cubic Fe3Ag [Pm-3m] | r2SCAN | calculated density 8.51 g cm⁻³ | energy above the convex hull of competing phases 331 meV per atom | cohesion energy 3.89 eV/atom | electronic density of states at the Fermi level N(EF) 1.08 per eV per atom
monoclinic Fe2Ti2O7 [Cc] | r2SCAN+U | calculated density 4.68 g cm⁻³ | energy above the convex hull of competing phases 64 meV per atom
orthorhombic ScGeSeF5 [Imma] | r2SCAN+rVV10 | calculated density 3.05 g cm⁻³ | energy above the convex hull of competing phases 135 meV per atom | cohesion energy 4.82 eV/atom
SrLa2NiTe5 [P4/nmm] | r2SCAN | calculated density 6.28 g cm⁻³ | energy above the convex hull of competing phases 122 meV per atom | cohesion energy 4.27 eV/atom | electronic density of states at the Fermi level N(EF) 0.21 per eV per atom
LaVMn2 [Cmcm] | r2SCAN | calculated density 5.97 g cm⁻³ | energy above the convex hull of competing phases 38 meV per atom | cohesion energy 3.85 eV/atom | electronic density of states at the Fermi level N(EF) 0.69 per eV per atom
rhombohedral InGeTe [R-3m] | r2SCAN+rVV10 | calculated density 5.60 g cm⁻³ | energy above the convex hull of competing phases 40 meV per atom | cohesion energy 3.32 eV/atom | electronic density of states at the Fermi level N(EF) 0.02 per eV per atom
rocksalt scandium arsenide [Fm-3m], NSP calculation | r2SCAN | calculated density 4.85 g cm⁻³ | cohesion energy 5.03 eV/atom | electronic density of states at the Fermi level N(EF) 0.107 per eV per atom [expt.: ScAs (Fm-3m): cohesive energy 945 kJ/mol, or 4.9 eV per atom (heats of formation)]
rhombohedral Cu3Si2B2 [R-3], NSP calculation | r2SCAN | calculated density 5.00 g cm⁻³ | cohesion energy 4.60 eV/atom | electronic density of states at the Fermi level N(EF) 0.155 per eV per atom
tetragonal SrRu2O4 [I4/mmm] | r2SCAN | calculated density 5.70 g cm⁻³ | energy above the convex hull of competing phases 127 meV per atom | cohesion energy 5.27 eV/atom
monoclinic Fe14O19(OH)4·2H2O [C2] | r2SCAN+U+rVV10 | calculated density 4.30 g cm⁻³
trigonal Eu3Hf3Sb4 [P-31m] | r2SCAN | calculated density 8.29 g cm⁻³ | energy above the convex hull of competing phases 152 meV per atom | cohesion energy 4.37 eV/atom | electronic density of states at the Fermi level N(EF) 0.73 per eV per atom
LiTi2Co2Rh4Sn3 [P-3m1] | r2SCAN | calculated density 9.24 g cm⁻³ | energy above the convex hull of competing phases 12 meV per atom | cohesion energy 4.91 eV/atom | electronic density of states at the Fermi level N(EF) 0.23 per eV per atom
trigonal Fe3Ga2Te6 [P-3m1] | r2SCAN | calculated density 5.91 g cm⁻³ | energy above the convex hull of competing phases 139 meV per atom | cohesion energy 3.14 eV/atom | electronic density of states at the Fermi level N(EF) 0.07 per eV per atom
orthorhombic Cu3ZnSi4O12 [Pmn2_1] | r2SCAN+U | calculated density 3.97 g cm⁻³ | energy above the convex hull of competing phases 55 meV per atom
monoclinic Co3Sn3As4 [C2/c] | r2SCAN+rVV10 | calculated density 7.76 g cm⁻³ | energy above the convex hull of competing phases 61 meV per atom | cohesion energy 3.88 eV/atom | electronic density of states at the Fermi level N(EF) 0.26 per eV per atom
Ca3CSe [Cm] | r2SCAN | calculated density 2.60 g cm⁻³ | energy above the convex hull of competing phases 43 meV per atom | cohesion energy 4.26 eV/atom | electronic density of states at the Fermi level N(EF) 0.34 per eV per atom
rhombohedral Tl3PbNi4O14 [R-3m] | r2SCAN | calculated density 8.78 g cm⁻³ | energy above the convex hull of competing phases 94 meV per atom | cohesion energy 3.87 eV/atom
orthorhombic VMoC [Pmn2_1] | r2SCAN | calculated density 7.61 g cm⁻³ | energy above the convex hull of competing phases 38 meV per atom | cohesion energy 6.36 eV/atom | electronic density of states at the Fermi level N(EF) 0.53 per eV per atom
cubic CoAl2 [Fm-3m] | r2SCAN | calculated density 4.24 g cm⁻³ | cohesion energy 4.16 eV/atom | electronic density of states at the Fermi level N(EF) 0.627 per eV per atom
monoclinic Ba5CuC2O2 [Pm] | r2SCAN | calculated density 4.60 g cm⁻³ | energy above the convex hull of competing phases 52 meV per atom | cohesion energy 4.61 eV/atom | electronic density of states at the Fermi level N(EF) 0.22 per eV per atom
monoclinic WNi2B2 [C2/m] | PBEsol | calculated density 11.32 g cm⁻³ | energy above the convex hull of competing phases 83 meV per atom | electronic density of states at the Fermi level N(EF) 0.45 per eV per atom
orthorhombic Ru2IrO5 [Pmn2_1] | r2SCAN | calculated density 9.09 g cm⁻³ | energy above the convex hull of competing phases 53 meV per atom | cohesion energy 5.27 eV/atom | electronic density of states at the Fermi level N(EF) 0.43 per eV per atom
monoclinic BiRhRuO6 [P2_1/c] | r2SCAN+rVV10 | calculated density 8.18 g cm⁻³ | energy above the convex hull of competing phases 23 meV per atom | cohesion energy 4.72 eV/atom | electronic density of states at the Fermi level N(EF) 0.28 per eV per atom
BaB2O4 [R-3c] | r2SCAN+rVV10 | calculated density 3.82 g cm⁻³ | energy above the convex hull of competing phases 25 meV per atom | cohesion energy 6.67 eV/atom [expt.: BaB2O4 (β, R3c): density 3.85 g/cm³ (calculated from X-ray cell, X-ray diffraction)]
MnCo2Si2 [C2/m] | r2SCAN | calculated density 6.31 g cm⁻³ | cohesion energy 4.64 eV/atom | electronic density of states at the Fermi level N(EF) 0.591 per eV per atom
ErFeZn2 [P-1] | r2SCAN | calculated density 8.50 g cm⁻³ | energy above the convex hull of competing phases 53 meV per atom | electronic density of states at the Fermi level N(EF) 0.54 per eV per atom
tetragonal lead(II) oxide | r2SCAN+rVV10 | calculated density 9.34 g cm⁻³ | energy above the convex hull of competing phases -197 meV per atom | cohesion energy 4.25 eV/atom [expt.: density 9350 kg/m³ (red, 298 K), cohesive energy 3.4214 eV per atom (red, 0 K)]
tetragonal Sc2B3 [I4/mmm] | r2SCAN | calculated density 3.00 g cm⁻³ | cohesion energy 5.56 eV/atom | electronic density of states at the Fermi level N(EF) 0.324 per eV per atom
SbSe3 [C2] | r2SCAN+rVV10 | calculated density 5.69 g cm⁻³ | energy above the convex hull of competing phases 76 meV per atom | cohesion energy 2.83 eV/atom
triclinic Cu3InAlBi3 [P-1], NSP calculation | r2SCAN+rVV10 | calculated density 8.52 g cm⁻³ | cohesion energy 3.37 eV/atom | electronic density of states at the Fermi level N(EF) 0.254 per eV per atom
orthorhombic MnScN2 [Pmc2_1] | r2SCAN | calculated density 5.07 g cm⁻³ | energy above the convex hull of competing phases 17 meV per atom | cohesion energy 5.58 eV/atom | electronic density of states at the Fermi level N(EF) 0.04 per eV per atom
BeSn2N2 [P21] | r2SCAN+rVV10 | calculated density 5.63 g cm⁻³ | energy above the convex hull of competing phases 189 meV per atom | cohesion energy 4.33 eV/atom